missing O atom near the interface of SiO₂ with 4H-SiC(1-100), layer: amorphous SiO₂, distance from interface 2: 5.5 Å, bonded atoms: 2 Si by HISS (remark: one site in one model; shallow levels aren't counted) => favored charge state with the Fermi energy at the 4H-SiC VBM 2 e, most stable charge state when EF lies at the CBM of 4H-SiC 0.00 e